| Compound | Case | Method | Remark | Result |
|---|---|---|---|---|
| amorphous InGaZnO4 bearing 6.9 OH groups per square nanometer | O atom (in F4HOW; bonded to H and W, and to Ga of the surface) of the adsorbed product of the step O-WF5* + H2O → O-WF4(OH)* + HF (earlier: WF6 binds at O-H and loses F as HF), surface concentration Γ = 0.86 nm⁻² | HSE06 ΔSCF on r2SCAN+rVV10 geometries | not checked against measurements; one small patch, and a learned potential made the glass; the surface is metastable, as it has a lower form; the product may have lower forms | core-level O 1s binding-energy shift (relative to O bonded to 2 H in gaseous H2O) -2.08 eV |
| 4H-SiC | S atom occupying a Si lattice site (SSi), global-minimum configuration found for each charge state | r²SCAN | the same atoms are lower as another defect; not checked against measurements | relaxation volume (charge +1, Fermi level at the valence band top) 2.0 Å³; relaxation volume (charge +1, Fermi level at the conduction band bottom) 2.3 Å³; slope of the formation energy with tensile biaxial strain in the (001) plane (charge +1, Fermi level at the valence band top) -134 meV/%; slope of the formation energy with tensile strain under uniaxial stress along [100] (charge +1, Fermi level at the valence band top, minimum over orientations) -87 meV/%; slope of the formation energy with tensile strain under uniaxial stress along [100] (charge +1, Fermi level at the valence band top, maximum over orientations) 13 meV/% |